Calculated properties

Crystal & Space group & Functional & Remark & Formation energy [eV per atom] \\
\hline
In2La2MgZn & Cmme, No. 67 & r2SCAN meta-GGA & - & -0.4 \\
GaGeTa2 & P6_3/mmc, No. 194 & SOGGA & - & 0.0 \\
As2ClFH8 & F-43m, No. 216 & RPA@r2SCAN & - & -0.1 \\
C16H12N8S2 & P-1, No. 2 & rVV10 & - & 0.0 \\
Ta3Cr2Mo4 & P-3m1 & HSE06 hybrid DFT & doubtful: the reference from which the result counts may be unsound & 0.3 \\
double perovskite Ba2O6UZn & - & HSE06 hybrid DFT & - & -2.9 \\
BiCl6Cs2Tl & Fm-3m, No. 225 & GGA-PBEsol & - & -1.5 \\
Ge2RuTl3Y3 & P-62m, No. 189 & GGA-PBEsol & - & -0.5 \\